ordered MgBr$_{0.5}$I$_{1.5}$ (Pm, no. 6), neutral iodine-site vacancy (VI) (site 1 of 3), 24-atom supercell by rVV10 → theoretical widest gap near the Fermi level 1.738 eV, theoretical gap between filled and empty levels 0.418 eV
YSc$_{2}$Pd$_{3}$ (P4/mmm, no. 123), (101) facet, 9.4 Å thick by r2SCAN+SOC → density of states within about 0.2 eV of the Fermi level 0.625 states/eV per atom
ordered Sc$_{0.75}$In$_{0.125}$Al$_{0.125}$N (P$\bar{4}$2m, no. 111), neutral scandium-site vacancy (VSc) (site 2 of 3), 32-atom supercell by r2SCAN (remark: doubtful: two programs disagree under PBEsol) → net spin moment of the cell 0.999 μB
ZrS$_{2}$I$_{2}$ (P$\bar{1}$, no. 2), nanosheet, 3-layer stack by r2SCAN+D3(BJ)-ATM → ionization potential 6.2 eV
Zr$_{3}$Ga$_{7}$ (C2/m, no. 12), (100) facet, 15.0 Å thick by v2-sregTM → work function 4.0 eV
Ti$_{5}$In$_{2}$Sb (I4/mmm, no. 139), (100) facet, 6.2 Å thick by WC (remark: doubtful: it includes the strain energy of another functional's geometry) → surface energy 1.6 J/m²
Co$_{5}$B$_{2}$P (Fmmm, no. 69), iron-on-cobalt substitution (FeCo) (4-fold site), 1 out of 20 by PBEsol (remark: doubtful: it relaxed to a cell whose proportions differ from the given one's by over 8%) → substitution energy 0.2 eV
BeTlCl$_{3}$ (C2/m, no. 12), (110) facet, 13.5 Å thick by PBEsol → electron affinity 2.7 eV
GeHfO3 (R3m) by SevenNet-0 (machine-learned potential) → bulk modulus 110 GPa
Mg$_{6}$RhBi$_{2}$ (P$\bar{6}$2m, no. 189), (10$\bar{1}$0) facet, 21.1 Å thick by HSE06 → work function 3.8 eV
Co$_{5}$Ag$_{3}$ (Imm2, no. 44), (100) facet, 5.3 Å thick by PBEsol → net magnetic moment 1.1 μB per atom
In$_{2}$Sb$_{4}$S$_{8}$ClF (Cm, no. 8) by rev-vdW-DF2 → hole mass (harmonic mean over directions) 0.739 m_e, energy of mixing from InSb2S4F and InSb2S4Cl in the C2/m structure 3.618 meV/atom
Sc$_{5}$As$_{4}$Se (Immm, no. 71), (010) facet, 5.4 Å thick by r2SCAN → density of states within about 0.2 eV of the Fermi level 0.367 states/eV per atom
TiNbWN$_{3}$ (P$\bar{6}$, no. 174), neutral titanium-site vacancy (VTi), 36-atom supercell by r2SCAN+SOC (remark: doubtful: the average over energy may be far from the value at the Fermi level itself, and can even change the other way) → density of states within about 0.4 eV of the Fermi level 0.159 states/eV per atom
Mg$_{3}$GaAlN$_{4}$ (Cc, no. 9), neutral gallium-site vacancy (VGa), 36-atom supercell by optB86b-vdW → largest spin moment on one atom 0.282 μB
ordered Hg$_{0.25}$Zn$_{0.75}$O (Pmn2$_{1}$, no. 31), fluorine-on-oxygen substitution (FO) (site 2 of 3), 1 out of 16 by HSE06 → theoretical gap between filled and empty levels 0.000 eV
HfSn$_{3}$S$_{7}$Se (R3m, no. 160), neutral sulfur-site vacancy (VS) (site 1 of 3), 24 atoms per supercell, pure elements as reference by HSE06 (remark: doubtful: it includes the strain energy of another functional's geometry) → formation energy 1.6 eV
Y$_{2}$NbIr$_{4}$Si$_{3}$ (P$\bar{4}$m2, no. 115), arsenic-on-silicon substitution (AsSi) (5-fold site), 1 out of 12 by BEEF-vdW (remark: doubtful: it includes the strain energy of another functional's geometry) → substitution energy 0.9 eV
Mg$_{2}$Y (I4$_{1}$/amd, no. 141) by MEAM (force field) → shear modulus (Hill average) 17.59 GPa, Young's modulus (Hill average) 46.15 GPa, elastic constant C11 53.17 GPa, elastic constant C12 36.08 GPa, elastic constant C13 33.26 GPa, elastic constant C33 56.68 GPa
Sc$_{3}$Ag$_{3}$InSe$_{8}$ (R$\bar{3}$m, no. 166), neutral scandium self-interstitial (Sc$_\text{i}$), 30 atoms per supercell, pure elements as reference by r2SCAN → formation energy -4.6 eV
CoAu3Al6 (P3m1) by PBEsol (remark: without LO-TO splitting) → highest zone-center phonon frequency 373 cm⁻¹
CoAuCuSn$_{3}$ (P$\bar{3}$m1, no. 164), iron-on-copper substitution (FeCu), 1 out of 6 by r2SCAN (remark: doubtful) → lattice constant a 4.103 Å, lattice constant c 15.76 Å, mean distance from the doped site to its 8 nearest neighbours 2.659 Å, change in volume per atom 0.208 %
MgPb$_{3}$Sn$_{2}$Se$_{6}$ (P3m1, no. 156), bismuth-on-lead substitution (BiPb) (site 2 of 3), 16.7% Bi-doped by r2SCAN → theoretical gap between filled and empty levels 0.000 eV
La2Zn3InAl4 (P-4m2), neutral Al-on-La antisite, 30-atom cell, from the pure elements by PET-MAD-S 1.6 (machine-learned potential) → formation energy 3.2 eV